{"compound": "Y2Al", "space_group": "I4/mmm", "method": "r²SCAN", "nearest neighbours (Y–Al) [Å]": 3.15}
{"compound": "SmPr2K3Se6", "space_group": "C2/m", "method": "r2SCAN+rVV10", "electron effective mass [electron masses]": 0.53}